With r2SCAN+rVV10, we obtain for B(10-11) (R-3m) grown on SrO(100) (Fm-3m) a work of separation W_sep of 1.77 J/m^2, a shortest nearest-neighbor distance across the interface of 1.46 angstrom and an interface dipole barrier of 4.63 eV. With r2SCAN+rVV10 with HSE06 band edges, we obtain for RbF(100) (Fm-3m) on top of SrSe(100) (Fm-3m) a valence band offset (RbF relative to SrSe) of -4.88 eV and a conduction band offset (RbF relative to SrSe) of -0.0762 eV. Calculations on AgCl(100) (Fm-3m) on top of Si(100) (Fd-3m), lattice match 2 with r2SCAN+rVV10 with HSE06 band edges yield a valence band offset (AgCl relative to Si) of -1.16 eV and a conduction band offset (AgCl relative to Si) of 0.0796 eV. With a dielectric-dependent hybrid + SOC, we obtain for the PbZr0.75Ti0.25O3–Sr0.5Pb0.5Hf0.75Ti0.25O3 heterointerface on Sr0.5Pb0.5Hf0.75Ti0.25O3(001) (remark: this method failed a lab check: barrier for electrons) a conduction band offset (Sr0.5Pb0.5Hf0.75Ti0.25O3 relative to PbZr0.75Ti0.25O3) of 0.244 eV.